DFT results

crystal; symmetry; case; method; result
weberite-type Gd3TaO7; C222_1; F-for-O substitution (F_O) (site 3 of 5), 1 in 28; DFT (PBEsol); "net spin magnetization integrated over the cell 83 μB; highest spin moment of any atom 6.806 μB"
Ir2PtAl2Co; I4/mmm; -; PET-OMat-S (machine-learned potential); "shear sound speed (polycrystalline) 2.270 km s⁻¹; θD from elastic constants 316.8 K"